Simulation summary

Compound; Space group; Method; Result
BaCr4Sb2O12; I4/m, no. 87; r2SCAN+U; "Sb–O nearest-neighbor distance 1.94 Å; Cr–O nearest-neighbor distance 1.95 Å; Ba–O nearest-neighbor distance 2.76 Å"
K3TaPoSe3; R3m, no. 160; r2SCAN shifted to the HSE06 gap + SOC; "calculated blueshift of the absorption onset from the bandgap 0.02 eV; direct absorption edge (α = 10 μm⁻¹) 2.71 eV; direct absorption coefficient at 589 nm 0.00 per μm; ideal solar cell efficiency η (thickness L = 0.5 μm, direct absorption) 17.6 %"